DFT results

crystal	case	theory	Fermi-referenced Ru 3d5/2 XPS binding energy calibrated to a single measured peak [eV]	Ru 3d5/2 relative binding energy (substrate line set to zero) [eV]
Ru(0001), with a quarter layer of O in hcp hollows (2×2)	surface Ru atom (bonded to 9 Ru, and to O of the adsorbate; 1.2 Å below the adsorbate-free surface's top heavy atom) beside intact adsorbed acetone, coverage 0.99 per nm²	RPBE ΔSCF on r2SCAN+rVV10 geometries	279.77	-0.22